Calculated properties

BLYP+U gives BiClMnS2 (C2/m, no. 12) (biaxial ε∥ = +1%, (001) plane) a calculated band gap of 1.50 eV.
GLLB-SC gives Mg3CdO4 (Pm-3m) (-1% biaxial strain in the (001) plane) a calculated smallest direct gap of 4.825 eV.
PBE predicts that BiLi3 (P63/mmc, no. 194) has a hole mass (harmonic mean over directions) of 0.230 m_e.
PBE gives AlGaInP3 (Cm, no. 8) an energy of formation of -0.40 eV per atom.